Simulation summary

| Crystal | Case | Method | Remark | Gibbs energy of the second transition state relative to the separated reactants (Si-H breaks, 25 °C) [kJ/mol] |
|---|---|---|---|---|
| aqueous cleavage of the Si-H bond of SiH(SiH3)2-H (a cluster model of silicon) by OH⁻ with N(CH3)4⁺ | 3 further explicit waters, etchant at 1 mol/L, its parts already together, associative path | ωB97M-V/SMD//B3LYP-D4 | this method missed its lab check; no saddle was found, so a constrained structure stands in for it | 63.2 |